{"compound": "single-silanol-terminated (101) surface of α-cristobalite SiO2 with a hydroxyl density of 4.9 nm⁻²", "system": "etch step (*NH)SiF3 + H2O(g) → *NH2 + SiF3(OH)(g) (H2O breaking the last Si-N back bond), computational cell spanning 1.63 nm² in the surface plane", "method": "RPBE//r²SCAN+rVV10", "remark": "r2SCAN+rVV10 missed its lab check on barriers; the reference surface relaxed to a lower form", "E_TS (relative to separated reactants) [eV]": 0.99}